DFT results

DFT-r2SCAN run on KVO₂(SO₄)·H₂O in P2₁/c, (112̄) facet finished: surface energy γ = 0.27 J/m2
AMSET without the carriers' screening of phonons (r2SCAN's bands fitted to HSE06's, with spin-orbit coupling) run on InZnPS in R3m finished: ratio of POP to total scattering rate for holes in the pristine crystal at T = 600 K = 93 %, AMSET peak σS² along the most favorable axis divided by σS² along the least favorable axis at equal p-type doping and 600 K = 19.9, (S²σ)_max for hole doping along the highest-PF axis (AMSET, T = 600 K) = 21.4 μW/(cm K²), AMSET electrical conductivity at 600 K for a hole concentration of 10¹⁹ cm⁻³ = 33 S/cm, AMSET carrier mobility at a p-type doping level of 10¹⁹ cm⁻³ and T = 600 K = 20 cm²/(V s)